1. In3Al2NP4 (Cm), neutral H interstitial, 30-atom cell, from the pure elements: r2SCAN ΔEf 0.38 eV
2. AgGa3Al (P63mc), neutral Ga vacancy (VGa) (next to 3 Al and 9 Ga), 40-atom host supercell, chemical potentials taken from the elemental phases: TM (remark: doubtful: it includes the strain energy of another functional's geometry) ΔEf 0.79 eV